1. K2Bi8Se13 in C2/m, at 300 K: r2SCAN+rVV10 lattice thermal conductivity κ_L of an individual 100 nm crystallite along the a axis 0.61 W/(m K), intragrain lattice thermal conductivity along b for a grain size of 100 nm 1.3 W/(m K), c-axis κ_ph within one 100 nm crystallite 0.39 W/(m K)
2. zircon-type YAsO4 in I41/amd, holes: HSE06+SOC 900 K Seebeck coefficient when doped to 1e+18 carriers per cubic centimeter 872 μV/K, 900 K Seebeck coefficient when doped to 1e+19 carriers per cubic centimeter 674 μV/K, 900 K Seebeck coefficient when doped to 1e+20 carriers per cubic centimeter 476 μV/K, 900 K Seebeck coefficient when doped to 1e+21 carriers per cubic centimeter 279 μV/K
3. As2Ni2O8Sr in R-3: r2SCAN+U energy above the convex hull 5 meV/atom, crystal density 5.11 g cm⁻³
4. AsP2O7 in P1: DFT-r2SCAN NN P–O separation 1.46 Å, NN As–O separation 1.78 Å
5. C2TaTi in P4/mmm: PBEsol+SOC intrinsic resistivity at 300 K 14.0 μΩ·cm
6. CdHgTe2 in R3m: r2SCAN+rVV10 combined compliance S11 + S12 (0 K) 13.7 1/TPa, elastic compliance S13 at 0 K -5.92 1/TPa, elastic compliance S33 at 0 K 19.9 1/TPa
7. half-Heusler GaPtTa: DFT-r2SCAN ν of the strongest IR band 201 cm^-1, integrated IR intensity (strongest peak) 438 km/mol, sum of infrared (IR) band intensities 636 km/mol, frequency of the highest polar LO mode 222 cm^-1
8. Se4Te3 in C2/m: r2SCAN+SOC (remark: The undoped crystal's own electrons and holes change the coefficient by 10 μV/K or more up to 10²¹ per cm³ at 300 K, up to 10²¹ at 600 K and up to 10²¹ at 900 K, and the second set's often at heavier doping and lower temperature too. Those values, of which some even have their sign reversed, hang on the overlap, and on giving electrons and holes the same relaxation time. r2SCAN can close a real gap. HSE06 gives these bands no gap) thermoelectric power of the undoped crystal along its least conducting principal axis at 300 K -6 μV/K, thermoelectric power of the undoped crystal along its least conducting principal axis at 600 K -11 μV/K, thermoelectric power of the undoped crystal along its least conducting principal axis at 900 K -12 μV/K
9. RuSiTi in Pnma: DFT-r2SCAN F_vib(50 K) 46 meV/atom, F_vib(100 K) 44 meV/atom, F_vib(200 K) 32 meV/atom, F_vib(298 K) 11 meV/atom, F_vib(600 K) -95 meV/atom, F_vib(1000 K) -294 meV/atom
10. Ge7Si9 in Pm, 600 K: DFT-r2SCAN lattice thermal conductivity κ_L of an individual 100 nm crystallite along the a axis 3.9 W/(m K), intragrain lattice thermal conductivity along b for a grain size of 100 nm 10 W/(m K), c-axis κ_ph within one 100 nm crystallite 3.9 W/(m K)
11. cubic potassium chlorate(VII): DFT-HSE06 clamped-ion dielectric permittivity ε(∞) 2.01, RI 1.42, birefringence Δn 0.000, R (below E_g) 0.030, electronic dipole polarizability 6.25 Å³ per formula unit [experiment: KClO4 (phase not stated): refractive index 1.4737 (at 589 nm, orthorhombic)]
12. NiPRh in P4/nmm, Ni 2p core level, reference: NiAl, in space group 221: DFT-r2SCAN binding energy below the Fermi energy 853.15 eV, ΔBE 0.35 eV, initial-state BE shift 0.30 eV, core-hole screening contribution to the binding energy shift 0.05 eV